Simulation summary

| crystal | symmetry | case | functional | remark | surface energy [J/m2] |
|---|---|---|---|---|---|
| CdHgZn2Te4 | Cm | (010) surface, 8.8 Å film | PBEsol | - | 0.2 |
| cubic Sr2PdAg | Fm-3m, cubic | (110)-oriented surface, thickness t = 5.3 Å | PBEsol | - | 0.5 |
| TaAlSi | P3212 | (0001) surface, 13.5 Å film | PET-OMAD-S (machine-learned potential) | - | 2.2 |
| orthorhombic Cu6Zn5Al | Cmmm, orthorhombic | (010)-oriented surface, thickness t = 6.3 Å | r2SCAN | - | 1.4 |
| ZrAuCu | I4mm | (100) surface, 6.8 Å film | r2SCAN | - | 1.9 |
| tetragonal VPt | P4/mmm, tetragonal | (101)-oriented surface, thickness t = 6.6 Å | MEAM (force field) | - | 2.3 |
| Pd3Cu | P63/mmc | (0001) surface, 8.9 Å film | LDA | - | 1.8 |
| Pt3CuAl2 | P4/mmm | (110) surface, 8.0 Å film | PBEsol | - | 1.8 |
| hexagonal LaIrZn | P-6m2, hexagonal | (11-20)-oriented surface, thickness t = 8.6 Å | r2SCAN+D3(BJ)-ATM+SOC | - | 1.3 |
| monoclinic Mg2Cd2HgS5 | Cm, monoclinic | (010)-oriented surface, thickness t = 8.2 Å | PBEsol+D3(BJ) | doubtful: it includes the strain energy of another functional's geometry | 0.7 |
| trigonal La4Au2Ag3 | P-3m1, trigonal | (10-10)-oriented surface, thickness t = 8.8 Å | HSE06 | doubtful: it includes the strain energy of another functional's geometry | 0.9 |
| Nb4Rh | R-3m | (10-11) surface, 11.4 Å film | rev-vdW-DF2 | doubtful: it includes the strain energy of another functional's geometry | 2.8 |